Task: estimate the HSE06 result for a (100) slab of strontium silver zinc silicide SrAgZnSi$_2$ [I$\bar{4}$m2, No. 119] (film 6.4 angstroms in thickness).
Answer: computed band gap 0.00 eV

Q: What does PBEsol give for a neutral scandium-on-gallium antisite defect in Sc$_3$Rh$_2$PdGa$_3$ intermetallic [P31m, No. 157] (supercell size: 27 atoms, reference: pure elements)?
A: The defect formation energy is 0.42 eV.